Calculated properties

r2SCANh run on Zn15Sn16GeO48 in R3 finished: theoretical VBM–CBM gap = 1.2 eV